{"formula": "intermetallic LaLuPt2", "sg": "Amm2", "xc": "r²SCAN+SOC", "volume [Å³ per atom]": 22.9}
{"formula": "intermetallic TiRu2RhAl2", "sg": "Cmmm", "xc": "DFT (PBEsol)", "remark": "without LO-TO splitting", "top optical phonon [cm⁻¹]": 351}
{"formula": "intermetallic CoAuCu", "sg": "P3m1", "xc": "HISS", "net moment [μB per atom]": 0.66}
{"formula": "intermetallic Ag3Pt4Zn", "sg": "I4/mmm", "xc": "DFT (PBEsol)", "elastic constant C33 [GPa]": 230.2, "elastic constant C44 [GPa]": 72.20, "Poisson's ratio (Hill average)": 0.374, "longitudinal speed of sound in a polycrystal [km/s]": 4.090, "transverse speed of sound in a polycrystal [km/s]": 1.835, "elastic Debye temperature [K]": 248.1}
{"formula": "AgAcPH", "sg": "P4/nmm", "case": "+3.6% shear strain between [100] and [001]", "xc": "SevenNet-0 (machine-learned potential)", "remark": "without LO-TO splitting", "top optical phonon [cm⁻¹]": 916}
{"formula": "GaAlInBP4", "sg": "Pm", "xc": "PET-OMAD-S (machine-learned potential)", "volume [Å³ per atom]": 19.0}
{"formula": "ScB3As4", "sg": "P-4m2", "xc": "HSE06 hybrid DFT", "theoretical band gap [eV]": 0.00}
{"formula": "intermetallic CsRbLi4Bi2", "sg": "Pmm2", "xc": "DFT (PBEsol)", "volume [Å³ per atom]": 31.4}
{"formula": "Zn2CdHgS3Se", "sg": "Pm", "xc": "SCAN0", "theoretical band gap [eV]": 2.37}
{"formula": "SrCaS2", "sg": "R-3m", "xc": "SCAN+rVV10", "hole mass (harmonic mean over directions) [m_e]": 0.536}
{"formula": "Ag2CdZrSe2Te2", "sg": "Fmm2", "xc": "r2SCAN meta-GGA", "theoretical smallest direct gap [eV]": 0.988}
{"formula": "BBr3", "sg": "P63/m", "case": "at 1 GPa", "xc": "PBEsol+D3", "remark": "without LO-TO splitting", "top optical phonon [cm⁻¹]": 793}
{"formula": "RbMg4P2As", "sg": "P4/mmm", "case": "+1.2% uniaxial strain along [100]", "xc": "PBEsol+D3(BJ)", "remark": "without LO-TO splitting", "top optical phonon [cm⁻¹]": 366}
{"formula": "KBa2BiO5", "sg": "Immm", "xc": "HLE17", "theoretical band gap [eV]": 1.77}
{"formula": "magnesium tin zinc oxide (Mg4SnZnO6)", "sg": "P-3m1", "xc": "AM05", "theoretical band gap [eV]": 0.68}
{"formula": "Ga2Al2BP5", "sg": "R3m", "case": "+0.5% biaxial strain in the (10-10) plane", "xc": "DFT (PBEsol)", "remark": "doubtful", "static permittivity": 11.5}
{"formula": "potassium scandium oxide (KScO2)", "sg": "P63/mmc", "xc": "DFT-LDA", "theoretical smallest direct gap [eV]": 4.165}
{"formula": "LaGeN2F", "sg": "Cmcm", "xc": "DFT (PBEsol)", "hole mass (harmonic mean over directions) [m_e]": 0.861, "shear modulus (Hill average) [GPa]": 24.35, "Young's modulus (Hill average) [GPa]": 63.60, "highest zone-centre vibration of the computed cell [cm⁻¹]": 954.7, "Poisson's ratio (Hill average)": 0.306, "longitudinal speed of sound in a polycrystal [km/s]": 3.939}
{"formula": "cesium rubidium potassium hydride (CsRb2KH4)", "sg": "Cmmm", "xc": "OFR2", "volume [Å³ per atom]": 26.0}
{"formula": "iron aluminum silicide (Fe2AlSi)", "sg": "P4/mmm", "xc": "DFT (PBEsol)", "elastic Debye temperature [K]": 689.7}
{"formula": "rhenium tin germanide (Re3SnGe2)", "sg": "P6/mmm", "xc": "optB86b-vdW", "energy of formation [eV per atom]": 0.40}
{"formula": "magnesium indium oxide (Mg2In2O5)", "sg": "R3m", "case": "+3% uniaxial strain along [0001]", "xc": "r2SCAN meta-GGA", "volume [Å³ per atom]": 13.1}
{"formula": "In2Ga2PNAs2", "sg": "Pm", "xc": "MS2", "remark": "doubtful: it includes the strain energy of another functional's geometry", "energy of formation [eV per atom]": -0.16}
{"formula": "gadolinium nickelate", "sg": "R-3c", "xc": "DFT (PBEsol)", "elastic constant C12 [GPa]": 181.9, "elastic constant C13 [GPa]": 141.8, "elastic constant C33 [GPa]": 285.4, "elastic constant C44 [GPa]": 74.47, "Poisson's ratio (Hill average)": 0.344, "longitudinal speed of sound in a polycrystal [km/s]": 5.915}